Calculated properties

Compound	Symmetry	Theory	Remark	Net magnetic moment [μB/atom]
Ac2NiCoO6	#123	r2SCAN+U	-	0.30
GdNb3Mo2H4	#123	r2SCAN	-	0.71
tetragonal thallium(I) fluoride	#129	HSE06	-	0.00
LaCe2I2Br5	#139	HSE06	-	0.30
Co9O8Cl2	#115	r2SCAN	-	0.00
PtGeTe	#31	r2SCAN+rVV10	-	0.00
LiMoF5	#85	r2SCAN	-	0.00
SrCr(BO3)2	R-3	r2SCAN+rVV10	the magnetic order is undecided	0.20